First-principles data

LC-ωPBE-D3(BJ)/SMD//B3LYP-D4 predicts that the aqueous cleavage of the B-N bond of B(OH)2-NHB(NH2)2 (a cluster model of boron nitride) by F⁻ (3 extra explicit H2O, [etchant] = 1 M, associative pathway) (remark: this method missed its lab check) has a Gibbs energy barrier at 25 °C (largest rise from the reactants or any minimum reached first) of 81.2 kJ/mol and a log10 of the Eyring rate per bond in s⁻¹ (25 °C, 1 mol/L of etchant) of -1.4.
r2SCAN-D4/SMD//B3LYP-D4 predicts that the aqueous cleavage of the Si-O bond of Si(OH)3-OH by NH2OH (by its O) (3 further explicit waters, etchant at 1 mol/L, associative path) (remark: this method missed its lab check) has a Gibbs energy barrier at 25 °C (largest rise from the reactants or any minimum reached first) of 65.1 kJ/mol and a log10 of the Eyring rate per bond in s⁻¹ (25 °C, 1 mol/L of etchant) of 1.4.